First-principles data

Task: estimate the optB88-vdW//r2SCAN+rVV10 result for the reaction O-H* + LaCp3 → O-La(C5H5)2* + CpH (LaCp3 = tris(cyclopentadienyl)lanthanum) at a full inhibitor layer of aniline (bound by aniline + OH* → C6H6N* + H2O; 4.2 per nm²), less one molecule per cell, on a-HfO₂ with an OH site density of 6.7 sites/nm² (1.19 nm² supercell) (remark: not checked against measurements; a surface atom is drawn up, over an unknown barrier; an unconfirmed saddle; one patch of a glass that a learned potential made).
Answer: TS energy relative to separated reactants 0.56 eV, Ea from the adsorbed state 1.90 eV and transition-state destabilization by the inhibitor (positive if raised), inhibited minus uninhibited surface at their respective best sites 1.87 eV

Task: estimate the transition-state theory on r2SCAN+rVV10 result for tricarbonyl(cycloheptatriene)molybdenum adsorbed on a full inhibitor layer of butanal (bound by butanal → C4H7O* + ½ H2; 4.0 per nm²) on bare W(110) (1.48 nm² cell, gas at 10 Pa) (remark: not checked against measurements; with estimated vibrations).
Answer: log10(θ) at adsorption-desorption equilibrium for the intact molecule, 250 °C, reactions ignored -9.4

Q: What does optB88-vdW//r2SCAN+rVV10 give for MoCl5 adsorbed on a full inhibitor layer of iodoethane (bound by EtI → C2H5* + I*; 1.7 per nm²) on bare TiN(100) (1.78 nm² cell) (remark: not checked against measurements; its electronic state is in doubt; the inhibitors move aside, over an unknown barrier)?
A: The energy change on adsorption of the intact molecule (negative if bound) is -4.98 eV.

Q: What does r2SCAN+rVV10 give for the reaction Mo(MeCp)(CO)2(NO) → Mo(MeCp)(CO)(NO)* + CO (Mo(MeCp)(CO)2(NO) = dicarbonyl(methylcyclopentadienyl)(nitrosyl)molybdenum) at a full inhibitor layer of bis(dimethylamino)dimethylsilane (bound by SiMe2(NMe2)2 + H* → SiC4H12N* + C2H7N; 2.1 per nm²) on a-SiO₂ with an OH site density of 4.1 sites/nm² (1.45 nm² supercell) (remark: not checked against measurements; an unconfirmed saddle; one patch of a glass that a learned potential made; the slab has a lower form)?
A: The TS energy relative to separated reactants is 1.40 eV, the Ea from the adsorbed state is 2.16 eV and the transition-state destabilization by the inhibitor (positive if raised), inhibited minus uninhibited surface at their respective best sites is 0.60 eV.